First-principles data

Co2CrVO6 (space group C2) / PBE+U / enthalpy of formation -1.89 eV/atom
EuFe6Ge4Si2 (space group Cmcm) / PBE+U / enthalpy of formation -0.21 eV/atom
ordered AlP0.5As0.5 (space group P3m1) / PET-OMAD-S (machine-learned potential) / enthalpy of formation -0.49 eV/atom
AgPtAu2 (space group P-6m2) / MACE-MPA-0 (machine-learned potential) / enthalpy of formation 0.01 eV/atom
Cd3O2S (space group P-3m1) / r²SCAN (remark: doubtful: it includes the strain energy of another functional's geometry) / enthalpy of formation -0.99 eV/atom
Zn2HfGeO6 (space group R3) / GGA-PBEsol / enthalpy of formation -2.12 eV/atom
Ag3Cu2NiSn2 (space group Amm2) / PET-OMat-S (machine-learned potential) / enthalpy of formation 0.05 eV/atom
La3Si2F (space group P-4m2) / r²SCAN (remark: doubtful: it includes the strain energy of another functional's geometry) / enthalpy of formation -1.31 eV/atom
Ca2SrIrO6 (space group Fm-3m) / GGA-PBEsol / enthalpy of formation -1.88 eV/atom
PbSnSSe (space group Pmm2) / LDA / enthalpy of formation -0.48 eV/atom
ordered Si0.5Ge2.5Sb4 (space group Pm) / GGA-PBE / enthalpy of formation 0.27 eV/atom
YPt2Sn2 (space group I4/mmm) / GGA-PBE / enthalpy of formation -0.62 eV/atom
NiMn2SnO6 (space group R3) / BLYP (remark: not the ground state) / enthalpy of formation -1.47 eV/atom
Ba3HfSn2S9 (space group Cmmm) / GGA-PBE (remark: doubtful: it includes the strain energy of another functional's geometry) / enthalpy of formation -1.19 eV/atom
Sn5MgSe6 (space group P4mm) / LDA / enthalpy of formation -0.31 eV/atom
HfCo3 (space group R-3m) / LDA (remark: doubtful: it includes the strain energy of another functional's geometry) / enthalpy of formation -0.24 eV/atom
Ba3HfZr2O9 (space group Cmmm) / MACE-MPA-0 (machine-learned potential) / enthalpy of formation -3.43 eV/atom
B1 SiC / PBE+D4 / enthalpy of formation 0.40 eV/atom [measured: SiC (3C, F-43m): formation enthalpy = -66.9 kJ/mol (300 K)]
ordered Ge1.5Sn1.5N4 (space group C2) / GGA-PBE / enthalpy of formation 0.29 eV/atom
Mg5SSe4 (space group I-4m2) / WC / enthalpy of formation -1.31 eV/atom
SnPb5C4Ge2 (space group P3m1) / optB86b-vdW / enthalpy of formation 1.02 eV/atom
Li2MnVF7 (space group Imma) / PBE+U / enthalpy of formation -3.06 eV/atom
ScTaO4 (space group C2/c) / MS2 (remark: doubtful: it includes the strain energy of another functional's geometry) / enthalpy of formation -3.31 eV/atom
WSeO6 (space group P4/mmm) / GGA-PBE / enthalpy of formation -1.00 eV/atom